Formula & Symmetry & System & Method & Distance from Ti to P (the 4 nearest P) [Å] & Stretching force constant between Ti and P (the 4 nearest P) [eV/Å²] \\
\hline
zinc-blende AlP & F-43m & Ti on Al's site, charge +1 & PBEsol & 2.38 & 8.0 \\
gallium monophosphide (GaP) & - & substitutional Ti impurity at the Ga site (Ti$_{\mathrm{Ga}}$), charge state +1 & r2SCAN & 2.39 & 8.2 \\